compound & symmetry & system & functional & remark & top zone-centre optical mode [cm⁻¹] \\
\hline
Co3 Cs2 K1 Se6 & C2/m, No. 12 & (100) in-plane biaxial strain of -1.2% & HSE06 & without LO-TO splitting & 292 \\